1. WBO4 in I-4: r2SCAN meta-GGA reflectance (589 nm) 7.586 %, real part of the complex refractive index at 589 nm 1.753, optical constant k at λ = 589 nm 0.094, real part of the complex refractive index at 193 nm 1.656, optical constant k at λ = 193 nm 0.932
2. antiperovskite Sc3InN in Pm-3m, +0.5% uniaxial strain along [001]: mBEEF reflectance (589 nm) 45.50 %, real part of the complex refractive index at 589 nm 3.699, optical constant k at λ = 589 nm 2.251, real part of the complex refractive index at 193 nm 1.132, optical constant k at λ = 193 nm 2.040
3. Ti3FeO6 in Cmc21: DFT (PBEsol) reflectance (589 nm) 33.14 %, real part of the complex refractive index at 589 nm 2.729, optical constant k at λ = 589 nm 1.556, real part of the complex refractive index at 193 nm 2.689, optical constant k at λ = 193 nm 1.672
4. In3AlP2Sb2 in P3m1, +1% biaxial strain parallel to (10-10): r2SCAN meta-GGA reflectance (589 nm) 36.17 %, real part of the complex refractive index at 589 nm 3.953, real part of the complex refractive index at 193 nm 1.111, optical constant k at λ = 193 nm 2.341
5. CaCu3O4 in Pm-3n: BEEF-vdW reflectance (589 nm) 22.22 %, real part of the complex refractive index at 589 nm 1.606, optical constant k at λ = 589 nm 1.211, real part of the complex refractive index at 193 nm 1.433, optical constant k at λ = 193 nm 0.929
6. SnGeP2 in I-42d: r2SCAN meta-GGA reflectance (589 nm) 49.56 %, real part of the complex refractive index at 589 nm 3.238, optical constant k at λ = 589 nm 2.778, real part of the complex refractive index at 193 nm 1.110, optical constant k at λ = 193 nm 2.413
7. Pd5PbP in P4/mmm: TM reflectance (589 nm) 60.86 %, real part of the complex refractive index at 589 nm 2.845, optical constant k at λ = 589 nm 3.780, real part of the complex refractive index at 193 nm 1.576, optical constant k at λ = 193 nm 1.685
8. Sr3TiFe2O9 in P4/mmm: DFT (PBEsol) (remark: doubtful: two programs disagree under PBEsol) reflectance (589 nm) 36.25 %, optical constant k at λ = 589 nm 1.880
9. Rb3ReO4 in Imm2, +2.4% uniaxial strain along [001], other dimensions held: r²SCAN0 reflectance (589 nm) 7.909 %, real part of the complex refractive index at 589 nm 1.783, optical constant k at λ = 589 nm 0.000, real part of the complex refractive index at 193 nm 2.068, optical constant k at λ = 193 nm 0.292
10. MoS3 in Imma: TASK reflectance (589 nm) 39.99 %, real part of the complex refractive index at 589 nm 1.810, optical constant k at λ = 589 nm 2.042, real part of the complex refractive index at 193 nm 1.707, optical constant k at λ = 193 nm 1.407
11. ZrPtGe2 in P4/nmm: SCAN+rVV10 reflectance (589 nm) 64.94 %, real part of the complex refractive index at 589 nm 3.335, optical constant k at λ = 589 nm 4.388, real part of the complex refractive index at 193 nm 1.597, optical constant k at λ = 193 nm 2.136
12. Nb2Mo5 in R-3m: DFT-LDA reflectance (589 nm) 61.52 %, real part of the complex refractive index at 589 nm 3.991, optical constant k at λ = 589 nm 4.072, real part of the complex refractive index at 193 nm 0.785, optical constant k at λ = 193 nm 3.026
13. CaWF6 in Fm-3m: r2SCAN meta-GGA reflectance (589 nm) 2.754 %, real part of the complex refractive index at 589 nm 1.398, optical constant k at λ = 589 nm 0.003, real part of the complex refractive index at 193 nm 1.897, optical constant k at λ = 193 nm 0.032
14. CsAgCdSe2 in I-4m2: mTASK reflectance (589 nm) 15.02 %, real part of the complex refractive index at 589 nm 2.265, optical constant k at λ = 589 nm 0.000, real part of the complex refractive index at 193 nm 2.444, optical constant k at λ = 193 nm 1.033
15. MoZrCN in P4mm: r2SCAN meta-GGA (remark: doubtful: two programs disagree under PBEsol) reflectance (589 nm) 53.76 %, optical constant k at λ = 589 nm 3.098
16. Ba4PbSeI2 in P2/m, -3% biaxial strain parallel to (001): r2SCAN meta-GGA reflectance (589 nm) 23.04 %, real part of the complex refractive index at 589 nm 2.470, optical constant k at λ = 589 nm 0.893, real part of the complex refractive index at 193 nm 1.827, optical constant k at λ = 193 nm 1.428